Crystal  Symmetry  Functional  Remark  SiC–WC mixing energy (F4̄3m endmembers as reference) [meV atom⁻¹]
WSiC2  P-4m2  PBEsol  doubtful: the cell and its end members may not have kept one structure  324.0